First-principles data

According to r²SCAN+rVV10, the reaction Mo(CO)6 → Mo(CO)5* + CO at a full inhibitor layer of pivalic acid (bound by tBuCOOH + OH* → C5H9O2* + H2O; 3.6 per nm²) on amorphous Al2O3 film surface with an areal OH density of 7.2/nm² (1.11 nm² supercell) (remark: not checked against measurements; from a constrained structure, not a true saddle; one patch of a glass that a learned potential made; the slab has a lower form) has a transition-state energy (relative to the separated reactants) of 5.37 eV and an activation barrier (from the adsorbed state) of 5.74 eV.
According to PBEsol ΔSCF on r²SCAN+rVV10 geometries, a C atom (bonded to H and 2 C; one of 3 alike) of intact adsorbed pyridine on am-HfO2 with a surface OH concentration of 6.7 per nm² (adsorbed at a surface density of 0.84 × 10¹⁴ per cm²) (remark: not checked against measurements; one small patch, and a learned potential made the glass) has a core-level C 1s binding-energy shift (relative to C bonded to H and 2 C in gaseous pyridine, 1.39 and 1.39 Å from its heavy neighbours) of -0.84 eV.